DFT results

When MoF6 adsorbed on Mo(110) precovered with 10.7 F per nm² (1.12 nm² cell) is calculated with rev-vdW-DF2 (remark: the layer rearranges into a higher form than its reference, and a lower one may exist; the layer has a lower arrangement that the search missed), the shortest bond from adsorbate F to surface Mo is 2.12 Å and the longest Mo-F bond length within the adsorbate is 2.17 Å.
We ran HSE06-D3//r²SCAN+rVV10 on SiHMe3 adsorbed on β-Si3N4(0001) with 6.0 F and 6.0 NH per nm² (coverage 0.67 × 10¹⁴ cm⁻², molecular state) (remark: not checked against measurements) and found that its adsorption energy (negative if bound) is -0.63 eV.
We ran r²SCAN-D4/SMD//B3LYP-D4 on SiGe cluster model Si(GeH₃)₂(SiH₃)-H undergoing Si-H oxidation by H₂O₂ in water (stepwise oxidative pathway, 1 M etchant, 3 added explicit waters) (remark: this method missed its lab check) and found that its Gibbs energy barrier at 25 °C (largest rise from the reactants or any minimum reached first) is 99.8 kJ/mol and its log10 of the Eyring rate per bond in s⁻¹ (25 °C, 1 mol/L of etchant) is -4.7.
We ran ωB97M-V/SMD//B3LYP-D4 on the intermediate in the aqueous oxidation of the Si-Si bond of SiH(OSiH3)(SiH3)-SiH3 (a cluster model of silicon's native oxide) by H2O2 (3 further explicit waters, etchant at 1 mol/L, multistep oxidation; at this point: adduct) and found that its Si-Si Wiberg bond order (bond to the leaving group) is 0.92, its intrinsic atomic orbital charge on the central Si is 0.71 e and its intrinsic atomic orbital charge on the leaving Si is 0.33 e.
When the reaction Al(CH3)Cl2* → Al(CH3)Cl* + Cl* on Co(0001) is calculated with optB88-vdW//rev-vdW-DF2 (remark: the same calculation in rev-vdW-DF2 missed its lab check; an earlier saddle may be higher; a reactant or product has no intact minimum; further bonds break past the saddle), the energy of the transition state relative to the gas-phase reactant is -1.76 eV.
We ran optB88-vdW//r²SCAN+rVV10 on the reaction O-H* + MoOCl4 → O-MoOCl3* + HCl at a full inhibitor layer of acetic acid (bound by AcOH + OH* → C2H3O2* + H2O; 5.4 per nm²) on OH-terminated amorphous Al₂O₃ (7.2 OH nm⁻²) (1.11 nm² of surface per supercell) (remark: not checked against measurements; one patch of a glass that a learned potential made; the reference layer relaxed to a lower form; the slab has a lower form) and found that its transition-state energy (relative to the separated reactants) is 1.88 eV, its activation barrier (from the adsorbed state) is 2.88 eV, its shift of the transition-state energy by the inhibitor (inhibited less uninhibited surface, each at its best site) is 3.08 eV, its reaction energy (from the separated reactants to the adsorbed products) is 0.52 eV and its reaction energy (from the separated reactants to the separated products) is 0.90 eV.
When the reaction HN(CH3)2* → N(CH3)2* + H* on Si-terminated ZrSi2(021) (axes c < a < b) is calculated with harmonic transition-state theory on r²SCAN+rVV10//rev-vdW-DF2 (remark: the same calculation in rev-vdW-DF2 missed its lab check on barriers), the log10 of the forward rate constant in s⁻¹ (200 °C) is 6.3, the log10 of the forward rate constant in s⁻¹ (300 °C) is 7.4, the log10 of the forward rate constant in s⁻¹ (400 °C) is 8.3, the log10 of the backward rate constant in s⁻¹ (300 °C, per site at unit coverages) is -1.4 and the log10 of the reaction probability per collision from the gas (300 °C) is -0.2.
When an O atom (bonded to 1 In, 1 Ga and 2 Zn; 3.88 Å from the defect) at interstitial H (charge +1; as a hydroxyl; nearest metals In at 2.5 Å, In at 2.7 Å, In at 2.7 Å, In at 2.7 Å and Zn at 2.7 Å) in amorphous oxide with a metal composition of In:Ga:Zn = 2:2:1 is calculated with LAK on r²SCAN geometries (remark: such values missed their lab check; a learned potential made the glass; includes a lasting rearrangement of the glass), the quadrupole coupling C_Q of ¹⁷O is 3.13 MHz.
We ran PBEsol on the Ir-site vacancy at the Si-terminated surface of the MnP-type IrSi(011) slab (bulk-truncated surface, most stable termination) (remark: the same calculation in r2SCAN missed its lab check on pure metals' adatoms; the perfect crystal would probably distort at 0 K; a lower path may exist; the crystal distorts easily, so it may depend on the cell; may not be converged with the cell's size) and found that its activation energy of diffusion, formation plus migration (along [100], stoichiometric crystal at 300 °C) is 3.61 eV and its activation energy of diffusion, formation plus migration (across [100], stoichiometric crystal at 300 °C) is 4.17 eV.
When the ligand transfer F* + BBr3 → Br* + BFBr2, which hands Br to a top Hf atom (originally bonded to 5 F and 3 O) on fluorine-terminated m-HfO₂(1̄11) with a F surface density of 18.3 nm⁻² (periodic surface cell, 1.31 nm² in area) is calculated with transition-state theory on ωB97M-V//r²SCAN+rVV10 (remark: r2SCAN+rVV10 missed its lab check on barriers; a lower path may exist; a surface atom is also pulled from its site; the starting site has a lower form; the surface is metastable, as it has a lower form), the log10 of the rate of crossing the barrier in s⁻¹ (from the gas at 1 Torr, per free site, 150 °C) is -5.2, the log10 of the rate of crossing the barrier in s⁻¹ (from the gas at 1 Torr, per free site, 250 °C) is -4.0, the log10 of the rate of crossing the barrier in s⁻¹ (from the gas at 1 Torr, per free site, 350 °C) is -3.2, the log10 of the rate constant of crossing the barrier in s⁻¹ (from the adsorbed state, 150 °C) is 1.3, the log10 of the rate constant of crossing the barrier in s⁻¹ (from the adsorbed state, 250 °C) is 3.4 and the log10 of the rate constant of crossing the barrier in s⁻¹ (from the adsorbed state, 350 °C) is 4.8.
We ran LC-ωPBE-D3(BJ)/SMD//B3LYP-D4 on the wet-etch step in which H₃PO₄ in water breaks the Ga-As bond of the GaAs cluster model Ga(OH)₂(H₂O)-AsH₂ (plus 4 explicit H2O, etchant conc. 1 M, route beginning with attachment of the incoming group to the metal) (remark: this method missed its lab check; includes the metal's uptake of water; the metal may hold too few waters) and found that its Gibbs energy of the reactant complex relative to the separated reactants (25 °C) is -21.2 kJ/mol, its Gibbs energy of the first transition state relative to the separated reactants (Ga-O forms, 25 °C) is 9.5 kJ/mol, its Gibbs energy of the first intermediate relative to the separated reactants (with the bond whole and a new group other than water on the metal, 25 °C) is -36.6 kJ/mol, its Gibbs energy of the second transition state relative to the separated reactants (2 H transfers, 25 °C) is 28.1 kJ/mol, its Gibbs energy of the second intermediate relative to the separated reactants (with the bond whole and a new group other than water on the metal, 25 °C) is -23.0 kJ/mol and its Gibbs energy of the third transition state relative to the separated reactants (Ga-As breaks, 25 °C) is -7.9 kJ/mol.
We ran transition-state theory with Eckart tunneling on ωB97M-V//ωB97X-D3(BJ) on the oxidative addition reaction RhH(CO)₃ + SiH₂Cl₂ → RhH(SiH₂Cl)Cl(CO)₃ in the gas phase (remark: this method missed its lab check on rates; may be far slower at low pressure) and found that its log10 of the rate constant in cm³ molecule⁻¹ s⁻¹ (100 °C, high-pressure limit) is -23.7, its log10 of the rate constant in cm³ molecule⁻¹ s⁻¹ (200 °C, high-pressure limit) is -22.0, its log10 of the rate constant in cm³ molecule⁻¹ s⁻¹ (300 °C, high-pressure limit) is -20.8 and its log10 of the rate constant in cm³ molecule⁻¹ s⁻¹ (400 °C, high-pressure limit) is -19.9.
We ran PBEsol on r²SCAN+rVV10 geometries on the 8-cation-layer free-standing (100) slab of NaCl-type MgO (Fm-3m) ((2×2) surface cell of 35 Å², 4 HF adsorbed per side) (remark: not checked against measurements; it may have no barrier to the lower form; sensitive to the arrangement of H; only metastable) and found that its magnitude of the difference between its faces' vacuum levels is 2.26 eV.
We ran LAK on r²SCAN geometries on an In atom (bonded to 5 O at 2.09 to 2.34 Å) in amorphous oxide with a metal composition of In:Ga:Zn = 3:1:2 (no defects, quench #5) (remark: such values missed their lab check, which had only other elements; a learned potential made the glass; the sign means little, as η is near 1) and found that its quadrupole coupling C_Q of ¹¹⁵In is 170 MHz.
We ran a collision-limit estimate on ωB97M(2)//PBE0-D3(BJ) with Lindemann falloff on the gas-phase reaction SiCl3N(C(CH3)(NCH3))(CH3) → SiCl3N(C(CH3)(N))(CH3) + CH3 (remark: not checked against measurements) and found that its log10 of an upper bound on the rate constant in s⁻¹ (300 °C, in 100 Pa of N2) is -13.7.
When the aqueous cleavage of the Si-O bond of Si(OH)2-O in the ring Si(OH)2O(SiH2O) (a cluster model of strained SiO2) by HF with H3O⁺ (3 more waters included explicitly, 1 mol dm⁻³ etchant with its components already associated, proceeds associatively, not by the lowest path found) is calculated with r²SCAN-D4/SMD//B3LYP-D4 (remark: this method missed its lab check; a structure keeps a stray imaginary mode), the Gibbs energy barrier at 25 °C (largest rise from the reactants or any minimum reached first) is 38.2 kJ/mol.
When the 24 Zn atoms in amorphous oxide with a metal composition of In:Ga:Zn = 4:2:3 (no defects, quench #2) is calculated with r2SCAN (remark: not checked against measurements; a learned potential made the glass), the mean initial-state Zn 1s binding-energy shift (of the 18 bonded to 4 O, relative to the mean of all) is 0.03 eV and the mean initial-state Zn 1s binding-energy shift (of the 6 bonded to 5 O, relative to the mean of all) is -0.08 eV.
We ran r²SCAN+rVV10 on H/Al(110) with 2.2 H atoms nm⁻² adsorbed on the originally clean surface (periodic surface cell, 0.90 nm² in area) (remark: from a provisional projection) and found that its mean ICOHP of the intact back bonds to Al before the modification (surface Al bonded to 1 H of the added atoms) is -2.21 eV and its mean ICOHP of the intact back bonds to Al after the modification (surface Al bonded to 1 H of the added atoms) is -1.94 eV.
When Mg and Ti co-doped wurtzite AlN (8.33% and 8.33% of cation sites, respectively) (Al₄₀Mg₄Ti₄N₄₈ SQS (one configuration), (0001) film strained biaxially by 0%, homogeneous +P to -P or reverse switching through the layered hexagonal structure) is calculated with r²SCAN+rVV10, the volume per cation site (at the transition state) is 18.88 Å³, the c/a ratio (at the transition state) is 1.399 and the calculated band gap (at the transition state) is 1.32 eV.
When pseudomorphic lead on a bare ZrN (100) surface is calculated with RPBE (remark: the same calculation in r2SCAN+rVV10 missed its lab check on wetting; the program warned about an electronic state), the energy per atom to add monolayer 3 from the unstrained bulk metal is 0.09 eV.
When the reaction Al(CH3CH(CH2)CH3)(dmap)* → Al(CH3CH(CH2)CH3)* + dmap* on Al/Ni-terminated NiAl(110) (dmap: 1-dimethylamino-2-propoxide) is calculated with harmonic transition-state theory on RPBE//rev-vdW-DF2 (remark: the saddle has no imaginary mode on a rigid slab; a much lower path may exist; DFT didn't follow the whole path), the log10 of the forward rate constant in s⁻¹ (200 °C) is -2.2, the log10 of the forward rate constant in s⁻¹ (300 °C) is 0.5, the log10 of the forward rate constant in s⁻¹ (400 °C) is 2.4 and the log10 of the backward rate constant in s⁻¹ (300 °C, per site at unit coverages) is 6.5.
We ran CCSD(T)//ωB97X-D3(BJ) on the dissociative attachment process e + PH₂(OH) → H + PH(OH)⁻ in the gas phase (remark: not checked against measurements) and found that its thermochemical threshold energy at 0 K is 2.51 eV.
When O atom loss from gaseous SiOCl(OH) to form SiCl(OH) is calculated with PBE0-D3(BJ)//ωB97X-D3(BJ) (remark: not checked against measurements), the bond dissociation energy at 0 K is 5.41 eV.
We ran r²SCAN+SOC + Boltzmann transport with a constant mean free path on Ca1 Ge1 Zn1 in P6₃/mmc, no. 194 (geometry optimized at the r²SCAN level) (remark: not checked against measurements) and found that its transverse orbital magnetoresistance Δρ/ρ (averaged over three axes, with field times mean free path at 100 T nm) is 2.5 %, its transverse orbital magnetoresistance Δρ/ρ (averaged over three axes, with field times mean free path at 1000 T nm) is 150 %, its longitudinal orbital magnetoresistance Δρ/ρ (averaged over three axes, with field times mean free path at 100 T nm) is 0.24 % and its longitudinal orbital magnetoresistance Δρ/ρ (averaged over three axes, with field times mean free path at 1000 T nm) is 4.0 %.